Simulation summary

crystal; case; theory; remark; r(O-Ru) [angstrom]; minimum adsorbate–substrate bond length d(O–Al) [angstrom]; d_max(O–Al) to the surface [angstrom]; height h above the top non-H atom of the adsorbate-free slab [angstrom]
bare Al(111) surface; "O atom (in O3Ru; bonded to Ru, and to 2 Al of the surface; one of 2 alike) of reacted RuO4 (split into O3Ru (on Al) and O (on Al)), adsorption density 0.91 nm⁻²"; r2SCAN+rVV10; other products may be lower; 2.03; 1.82; 1.85; 1.4